Calculated properties

rhombohedral NiRuV2Si2 (space group R3m) / PBEsol / calculated density 6.214 g cm⁻³ / mean NN distance 2.369 Å / a-axis length 3.908 Å / c-axis length 19.26 Å / mean distance between the ruthenium site and the 8 closest atoms 2.421 Å
monoclinic Ti8Si5Ge3 (space group P2/m) / PET-MAD-S 1.6 (machine-learned potential) (remark: without LO-TO splitting) / ω_max(Γ) 393 cm-1
hexagonal MoSnS4 (space group P-6m2), under biaxial strain of +2% in the (0001) plane / PET-OMat-S+D3(BJ) (machine-learned potential) / elastic strain energy 10.50 meV atom⁻¹ / avg. in-plane stress (+ = tension) 4.221 GPa
trigonal NiPt2Rh (space group P3m1) / PET-OMat-S (machine-learned potential) (remark: without LO-TO splitting) / ω_max(Γ) 249 cm-1